First-principles data

crystal	symmetry	system	theory	remark	result
monoclinic HfO2	P21/c	Rh on Hf's site, charge -1, atom: Hf with 7 O at 2.06 to 2.24 Å, 3.8 Å from the defect	PBEsol ΔSCF on r2SCAN geometries	such values missed their lab check, which had only other elements; the frozen core may make Hf's shifts 10 to 20% too large	core-level Hf 4f binding-energy shift (relative to the perfect crystal) -0.40 eV
monoclinic HfO2(001)/amorphous SiO2 stack	-	Hf atom (bonded to 5 O at 2.02 to 2.44 Å and 1 Hf at 3.73 Å; 2.1 Å from the defect's centre; 1.5 Å into the monoclinic HfO2 from the interface) at an O vacancy (charge -2; 1.8 Å into the monoclinic HfO2 from the interface) in a stack	HSE06 ΔSCF	atoms' shifts narrowly missed their lab check; one small model of the interface; the frozen core made Hf's shifts 21% too large in test molecules	core-level Hf 4f binding-energy shift (relative to the same atom without the defect) -1.97 eV